Calculated properties

Compound & Space group & Case & Functional & Remark & Substitution energy [eV] \\
\hline
Nb2CN & No. 164 & point defect Ta(Nb), 1-in-18 doping, with +2% equibiaxial strain parallel to (0001) & SevenNet-0 (machine-learned potential) & - & -0.2 \\
CdZnS2 (cadmium zinc sulfide) & No. 160 & point defect Ga(Zn), 1-in-7 replacement & PBEsol & - & 1.2 \\
WMo2 intermetallic & No. 12 & point defect Mn(Mo) (next to 4 Mo and 4 W), 1-in-24 replacement & PET-OMat-S (machine-learned potential) & - & 0.6 \\
MoRu intermetallic & No. 187 & point defect Cr(Mo), 1-in-18 replacement & r2SCAN+rVV10 & - & 0.4 \\
MgZn5O6 & P3m1 & Ag substituting for Zn (site 2 of 5), 1 in 15 & LDA & doubtful: it includes the strain energy of another functional's geometry & 4.1 \\
SrGa2 intermetallic & No. 191 & point defect Ba(Sr), 1-in-8 replacement & r2SCAN & - & 0.1 \\
NbWMo2S8 & P1 & As substituting for S (site 5 of 8), 1 in 24 & PET-MAD-S 1.6 (machine-learned potential) & doubtful: it includes the strain energy of another functional's geometry & 1.5 \\
In3P2Sb & P3m1 & S substituting for Sb, 1 in 4 & WC & doubtful: it includes the strain energy of another functional's geometry & -0.7 \\
Ge2PBr & - & point defect Te(Br) in a sheet, 1-in-8 replacement & PET-OMat-S (machine-learned potential) & - & 0.9 \\
GeSiC2 & No. 115 & point defect In(Ge), 1-in-8 replacement & PBE & - & 2.7 \\
InGa3As4 (indium gallium arsenide) & No. 215 & point defect Sn(Ga), 1-in-12 replacement & AM05 & doubtful: it includes the strain energy of another functional's geometry & 1.2 \\
Ag2PbSnSe4 (silver lead tin selenide) & No. 82 & point defect Bi(Sn), 1-in-4 replacement & PBEsol & - & 0.9 \\
Lu2TaNbO8 (lutetium tantalum niobium oxide) & No. 3 & point defect N(O) (site 1 of 4), 1-in-16 replacement & MACE-MPA-0 (machine-learned potential) & - & 4.5 \\
TiTaNbC3 (titanium tantalum niobium carbide) & No. 156 & point defect Sn(Ta), 1-in-4 replacement & PBEsol & doubtful: it includes the strain energy of another functional's geometry & 5.8 \\
face-centered cubic Cu & - & point defect Pt(Cu), 1-in-27 replacement & PBE & - & -0.7 \\
Ba3HfTi2O9 & Pmm2 & K substituting for Ba (site 1 of 2), 1 in 6 & PET-OMat-S+D3(BJ) (machine-learned potential) & - & 3.8 \\
Sn3S5Se & P3m1 & P substituting for S (site 1 of 5), 1 in 20 & PET-OMat-S (machine-learned potential) & doubtful: it includes the strain energy of another functional's geometry & 2.0 \\
TaMoS2Te2 & No. 156 & point defect As(S) (next to 3 Mo), 1-in-8 replacement & PBE+D3(BJ) & doubtful: the cell may not be fully relaxed & 1.5 \\
ZrC (zirconium carbide) & No. 194 & point defect N(C), 1-in-16 replacement & SevenNet-l3i5 (machine-learned potential) & - & -2.6 \\
ZrTiO4 (zirconium titanium oxide) & No. 26 & point defect Cl(O) (next to 1 Ti and 2 Zr), 1-in-16 replacement & PBEsol & - & 3.2 \\
Hf2N2S & No. 194 & point defect P(S), 1-in-6 replacement & SevenNet-l3i5 (machine-learned potential) & - & 1.5 \\
cuprostibite (Cu2Sb) & - & point defect Mg(Cu) (12-fold site), 1-in-16 replacement & LDA & doubtful: it includes the strain energy of another functional's geometry & 0.2 \\
RuNiGe2 (ruthenium nickel germanide) & No. 31 & point defect Ir(Ru), 1-in-8 replacement & r2SCAN & - & 0.0 \\
HfTaSe2Te2 & Pm & S substituting for Se (next to 2 Hf and 1 Ta), 1 in 8 & LDA & doubtful: it includes the strain energy of another functional's geometry & -0.7 \\